formula & space group & case & functional & remark & result \\
\hline
AlN with dual cation substitution by Ca (16.7%) and Ta (8.33%) in the layered-hexagonal (h-BN-type) phase, layers held planar & - & cell and ions relaxed to zero stress, single Al36Ca8Ta4N48 SQS cell & r²SCAN+rVV10 & not checked against measurements & energy relative to the wurtzite phase 204.4 meV per formula unit \\
β-silicon nitride & P6_3/m & yttrium atom occupying a silicon lattice site, charge state -1, free-carrier scattering neglected, defect concentration 1 × 10²⁰ cm⁻³, directionally averaged & HSE06 (partly with r²SCAN force constants) + T-matrix and Boltzmann transport & the same calculation in r2SCAN missed its lab check on dopants that give free carriers; the defect's scattering is probably a little low; this method makes the pure crystal's conductivity far too high & κ_lat at 300 K with boundary scattering (L = 20 nm) 15.7 W/m·K; κ_lat at 300 K with boundary scattering (L = 100 nm) 25.8 W/m·K; κ_lat at 300 K with boundary scattering (L = 1000 nm) 35.9 W/m·K \\
scandium (Sc) & P6_3/mmc & (0001) ESF & DFT (r2SCAN) & rough & expansion normal to the fault plane 0.17 Å \\
monoclinic (P21/c) HfO2 with Be on 3.12% of the cation sites and compensating vacancies on 1.56% of the O sites & - & stress-free, one quasi-random Hf31BeO63 cell & r²SCAN+rVV10 & not checked against measurements & theoretical energy gap (counting any defect levels) 4.21 eV \\
isolated system of one neutral zirconium atom and one neutral lead atom & - & lowest-lying state found, unrestricted orbitals & scalar-relativistic r²SCAN & - & excess of α over β electrons at an interatomic distance of 1.5 Å 2; excess of α over β electrons at an interatomic distance of 1.6 Å 2; excess of α over β electrons at an interatomic distance of 1.8 Å 2; excess of α over β electrons at an interatomic distance of 2 Å 2; excess of α over β electrons at an interatomic distance of 2.4 Å 4; excess of α over β electrons at an interatomic distance of 2.6 Å 4 \\
a free-standing (011) film of 8 cation layers cut from polar orthorhombic (Pca21) ZrO2 & - & polar axis c, 1×2 cell, with 3 × (F⁻ added on the positive face and O replaced by F on the negative face) per 76 Å² cell & LDA on r²SCAN+rVV10 geometries & not checked against measurements; includes the effect of the field from its faces' net charge; it may have no barrier to the lower form; rough, as the bare film leaves this phase; only metastable & E(modified film + released H2O) − E(bare film + consumed HF), per pair of charges added to the faces -2.126 eV \\
amorphous oxide with a metal composition of In:Ga:Zn = 5:1:6 & - & Zn atom (bonded to 4 O; 2.41 Å from the defect) at an O vacancy (charge +2; the missing O was bonded to 1 In, 1 Ga and 1 Zn; nearest metals Zn at 2.4 Å, Ga at 2.7 Å, In at 2.8 Å, Zn at 3.2 Å and Zn at 3.3 Å) & LAK on r²SCAN geometries & such values missed their lab check; a learned potential made the glass & nuclear quadrupole coupling constant C_Q of ⁶⁷Zn -24.3 MHz \\
isolated system of one neutral neon atom and one neutral arsenic atom & - & minimum-energy electronic state among those found & scalar-relativistic r²SCAN & - & energy gap between the two lowest electronic configurations found at 0.25 Å 0.33 eV; energy gap between the two lowest electronic configurations found at 0.3 Å 0.49 eV; energy gap between the two lowest electronic configurations found at 0.45 Å 0.64 eV; energy gap between the two lowest electronic configurations found at 1.8 Å 0.20 eV; energy gap between the two lowest electronic configurations found at 2 Å 0.53 eV \\
Mo & Im-3m & free-standing 0.95 nm thick (100) film, 6 atomic layers, 300 K, current along [011] & RPBE on rescaled r²SCAN geometries & not checked against measurements & ballistic conductance normalised to width 11.1 G₀/nm; area-normalized ballistic conductance 0.906 ×10¹⁵ S/m²; conductance per unit cross section relative to bulk in the ballistic limit 0.776; conductivity normalised by its bulk value at the same constant τ 0.415 \\
gas-phase ion-pair formation e⁻ + ZnEtBr → ZnBr⁻ + C2H5⁺ + e⁻ & - & - & B2GP-PLYP-D3(BJ)//ωB97X-D3(BJ) & not checked against measurements & thermochemical reaction threshold ΔE(0 K) 8.74 eV \\
clean (111)-oriented platinum surface & - & one impact of a neutral 4 eV Xe atom, incidence angle 45° from the surface normal, impact parameters 1.71 and 0.47 Å to two top-layer Pt atoms, slab at 0 K, depth measured from the topmost host atom, positive inward & r²SCAN molecular dynamics & one trajectory, not a mean & potential energy gained by the system at time 142.2 fs 1.44 eV; potential energy gained by the system at time 172.2 fs 1.14 eV; potential energy gained by the system at time 244.2 fs 0.76 eV; potential energy gained by the system at time 304.2 fs 0.61 eV; potential energy gained by the system at time 364.2 fs 0.44 eV; potential energy gained by the system at time 430.2 fs 0.51 eV \\
Si–C bond cleavage in the SiC or SiCO cluster model Si(OH)3-CH2CH2SiH3 by HF2⁻ in aqueous solution & - & with 3 extra water molecules treated explicitly, 1 mol L⁻¹ etchant, direct pathway involving no adduct & r²SCAN-D4/SMD//B3LYP-D4 & this method missed its lab check & activation free energy at 25 °C (largest rise from the reactants or any earlier minimum) 143.0 kJ mol⁻¹; lg(k/s⁻¹) per bond from Eyring theory at 25 °C and c(etchant) = 1 mol/L -12.3 \\
rutile tin dioxide & P4_2/mnm & fluorine atom occupying an oxygen lattice site next to a missing tin atom, charge -2, spin 1/2, about C1 symmetry, nucleus: Sn with 6 O at 1.93 to 2.12 Å, 2.1 Å from the atom with the most spin & hybrid DFT (HSE06) & - & spin-up minus spin-down electron count in the atom's Voronoi cell -0.005 electrons; local s-channel spin population (PAW-sphere projection) -0.004 electrons; net p-electron spin within the atom's projector augmented-wave sphere -0.007 electrons; atomic d spin population ρd (PAW sphere) -0.001 electrons; f-projected spin magnetization within the atom's PAW sphere 0.002 electrons \\
Cu (111), bare & - & reaction Ru(dmbd)(CO)3 → Ru(CO)3* + dmbd* (Ru(dmbd)(CO)3 = tricarbonyl(2,3-dimethylbutadiene)ruthenium) at a full inhibitor layer of ethanol (bound by EtOH → C2H5O* + ½ H2; 4.7 per nm²), less one molecule per cell,, cell footprint 1.48 nm², gas pressure set to 10 Pa & transition-state theory on r²SCAN+rVV10 & not checked against measurements; from a constrained structure, not a true saddle; the inhibitors move aside, over an unknown barrier; with estimated vibrations & Arrhenius activation energy of the reaction from the adsorbed state at 250 °C 0.35 eV; lg(A/s⁻¹) for the forward reaction of the adsorbed reactant, T = 250 °C 11.1; log10(k/s⁻¹) from the adsorbed state at 250 °C 7.7; log10 of the backward rate constant (s⁻¹) at 250 °C 5.7; log₁₀ of the forward reaction rate per surface site (s⁻¹) at 250 °C, back reaction ignored -0.7 \\
metal–ligand bond cleavage on Ru(10-15) (Ru(cyclo[CCHCHCHCHCH])(chd)* → Ru(chd)* + cyclo[CCHCHCHCHCH]*) & - & chd: 1,3-cyclohexadiene & RPBE//rev-vdW-DF2 & - & Ea from the adsorbed reactant 1.06 eV \\
HfZrO4 & Pc & Al on Hf's site, polar orthorhombic phase, Hf and Zr in alternate (001) planes, charge -1 & DFT (r2SCAN) & such values missed their lab check, which had only other elements; the frozen core may make Hf's shifts 10 to 20% too large & Hf 4f XPS binding energy shift from the pristine host (initial-state approximation, one atom 3.5 Å away from the defect center) -0.10 eV; Hf 4f XPS binding energy shift from the pristine host (initial-state approximation, one atom 3.6 Å away from the defect center) -0.18 eV; Hf 4f XPS binding energy shift from the pristine host (initial-state approximation, one atom 3.7 Å away from the defect center) -0.39 eV \\
isolated system of one neutral strontium atom and one neutral tellurium atom & - & lowest-lying state found, unrestricted orbitals & scalar-relativistic r²SCAN & - & ⟨S²⟩ value at R = 0.7 Å 2.00; ⟨S²⟩ value at R = 0.8 Å 2.00; ⟨S²⟩ value at R = 0.9 Å 2.00; ⟨S²⟩ value at R = 1 Å 2.01; ⟨S²⟩ value at R = 1.1 Å 2.01; ⟨S²⟩ value at R = 1.2 Å 2.01 \\
anatase (titanium dioxide) & - & iron atom occupying a titanium lattice site, charge -2, spin 2, about D2d symmetry, nucleus: Fe with 6 O at 2.04 to 2.11 Å, part of the defect and with the most spin & r²SCAN on HSE06 geometries & transition-metal guests' couplings missed their lab check; the orbital term is left out, and may be large & isotropic hyperfine constant a of iron-57 -19.5 MHz; anisotropic ⁵⁷Fe hyperfine coupling constant b (A∥ = a + 2b) 2.85 MHz \\
O interstitial in a stack of monoclinic ZrO2(010) between two TiN(001) electrodes & - & host: monoclinic ZrO2, distance from electrode surface plane: 9.2 Å at interface 2, defects per unit area: 9.2×10¹³ cm⁻² & LAK & one site in one model; the defect moves or rebonds away from this site; includes a wider rearrangement of the stack; a lone defect's would differ; only one void was searched; not checked against measurements & E_f at the electrode's EF (O2 molecule reference) -4.29 eV \\
gallium nitride (GaN) & - & zirconium atom occupying a gallium lattice site, charge state +1, free-carrier scattering neglected, directionally averaged & HSE06 (partly with r²SCAN force constants) + T-matrix and Boltzmann transport & the same calculation in r2SCAN missed its lab check on dopants that give free carriers; the defect's scattering is probably a little low; from a small supercell, whose images affect the defect strongly & lattice thermal conductivity at 300 K for a defect concentration of 1 × 10¹⁷ cm⁻³ 238 W/m·K; lattice component of the thermal conductivity at 300 K with 1 × 10¹⁸ defects per cm³ 237 W/m·K; phonon contribution to the thermal conductivity at 300 K with 1 × 10¹⁹ defects per cm³ 222 W/m·K; lattice thermal conductivity κL (300 K, 1e20 defects/cm³) 154 W/m·K; lattice thermal conductivity at 300 K for a defect concentration of 1 × 10²¹ cm⁻³ 60.3 W/m·K \\
quartz (silica) & P3_221 & phosphorus atom occupying a silicon lattice site next to a missing oxygen atom, μ_tot(q = +3) = 0 μB, μ_tot(q = +2) = 1 μB, q = +2 in a metastable atomic configuration & HISS & it has rearranged away from the named sites; the pair isn't bound at some charges; an unsure charge correction & ΔQ (+3/+2) 3.45 amu^½ Å; ΔR_max between charge states +3 and +2 0.41 Å \\
the reaction Hacac* → acac* + H* on Al/Co-terminated CoAl(110) & - & Hacac: acetylacetone (enol), acac: acetylacetonate & harmonic transition-state theory on r²SCAN+rVV10//rev-vdW-DF2 & the same calculation in rev-vdW-DF2 missed its lab check on barriers; the slab's lower magnetic state isn't used & log10 kf(200 °C) in s⁻¹ 11.8; log10 kf(300 °C) in s⁻¹ 12.0; log10 kf(400 °C) in s⁻¹ 12.2; log10 of the reverse rate coefficient in s⁻¹ per surface site at 300 °C, for unit coverages of the reacting species 0.6; log10 of the reactive sticking probability at 300 °C 0.0 \\
Si(100)-(2×1) surface with all dimers doubly occupied by Br (one per dimer atom) & - & one impact of a neutral 25 eV Ar atom, incident along the normal, aimed at a point 0.1 Å from the highest Si atom, on a line that passes 0.77 Å from Br 2.1 Å above the top and 0.10 Å from Si at the top, slab at 0 K & r²SCAN molecular dynamics & one trajectory, not a mean & E_kin of the remaining atoms at the final time step (570 fs) 4.38 eV; increase in potential energy at the end of the 570 fs run 9.62 eV; heat carried away to the surrounding material via damping during the entire 570 fs simulation 6.52 eV \\
CsCl-type MgRh & Pm-3m & (001) top surface, current in that plane and perpendicular to [100], single crystal with fully diffuse surfaces & r²SCAN + a Boltzmann size-effect model & not checked against measurements; its bulk resistivity comes from a calculation that missed its lab check & thin-film resistivity at 295 K and 5 nm thickness 10.9 μΩ·cm; thin-film resistivity at 295 K and 10 nm thickness 7.68 μΩ·cm; thin-film resistivity at 295 K and 20 nm thickness 5.91 μΩ·cm \\
bare a-InGaZnO4 surface & - & O atom (in CHO2; bonded to C, and to Zn of the surface) of reacted HCOOH (split into CHO2 (on In and Zn) and H (on O)), coverage = 0.86/nm2 & r²SCAN ΔSCF on r²SCAN+rVV10 geometries & not checked against measurements; one small patch, and a learned potential made the glass; other products may be lower & O 1s binding energy minus that of O bonded to C in gaseous HCOOH -0.61 eV; O 1s BE shift, initial-state part (reference: O bonded to C in gas-phase HCOOH) 1.42 eV; screening contribution to the O 1s binding energy shift with respect to O bound to C in gaseous HCOOH -2.03 eV \\
gas-phase dissociation InMeBr2 → InBr2 + CH3 & - & - & CCSD(T)//ωB97X-D3(BJ) & not checked against measurements & ΔE_diss(0 K) 2.62 eV \\
2H-MoTe2 (P63/mmc) with Re on 4.17% of the Mo sites (5.4×10²⁰ cm⁻³) & - & bulk layered crystal, periodic array of neutral dopants, at the undoped r2SCAN+rVV10 lattice, site symmetry mm2, no spin-orbit coupling & r²SCAN on r²SCAN+rVV10 geometries & not checked against measurements; another form is close in energy, and other methods may prefer it & M_rms·V_cell for dopant scattering of electrons (q = 0.59 Å⁻¹, states 0.02 eV from Ec) 45 eV Å³ \\
all-amorphous HfO2-on-Al2O3 stack & - & Hf atom (bonded to 6 O at 1.93 to 2.23 Å; 5.9 Å into the amorphous HfO2 from the interface) in a stack & PBEsol ΔSCF on HSE06 geometries & atoms' shifts narrowly missed their lab check; one small model of the interface; the frozen core made Hf's shifts 21% too large in test molecules & ΔEB(Hf 4f) referenced to the average line position inside the a-HfO2 layer -0.29 eV; initial-state contribution to the Hf 4f core-level shift relative to the mean line inside the amorphous HfO2 -0.36 eV; electronic relaxation contribution to the Hf 4f BE shift from the average over interior hafnium atoms of the amorphous HfO2 0.07 eV \\
substitutional Ti on the B site (Ti_B) in freestanding monolayer h-BN & - & - & hybrid DFT (HSE06) & the conduction band edge is a weakly bound state; such values missed their lab check & transition level ε(+1/0) measured down from the CBM 4.17 eV; transition level ε(0/-1) measured down from the CBM 0.65 eV \\
amorphous oxide with a metal composition of In:Ga:Zn = 2:1:1 & - & In atom (neighbours O at 2.14, 2.19, 2.20, 2.22, 2.31 and 2.34 Å; nearest metal In at 3.30 Å; 4.3 Å from the defect) at an O vacancy (charge +1; the missing O was bonded to 3 In and 1 Zn; nearest metals In at 1.9 Å, Zn at 2.2 Å, In at 2.3 Å, In at 2.4 Å and Ga at 3.3 Å) & LAK on r²SCAN geometries & a learned potential made the glass; this form is never the stable one in HSE06 & l = 0 component of the spin population in the atom's PAW augmentation sphere 0.003 electrons; α minus β p-electron population in the atom's PAW sphere 0.003 electrons; spin-up minus spin-down d occupation in the atom's PAW sphere 0.001 electrons \\
isolated system of one neutral gallium atom and one neutral tin atom & - & minimum-energy electronic state among those found & scalar-relativistic r²SCAN & - & highest occupied molecular orbital (HOMO) energy at r = 2.2 Å -4.68 eV; highest occupied molecular orbital (HOMO) energy at r = 2.4 Å -4.82 eV \\
niobium (Nb) & Im-3m & free-standing (110) slab, 3.05 nm thick,, conduction along [001] at 300 K, 13 atomic planes thick & PBEsol on rescaled r²SCAN geometries & not checked against measurements & ballistic conductance normalised to width 68.3 G₀/nm; area-normalized ballistic conductance 1.75 ×10¹⁵ S/m²; conductance per unit cross section relative to bulk in the ballistic limit 0.887; conductivity normalised by its bulk value at the same constant τ 0.811 \\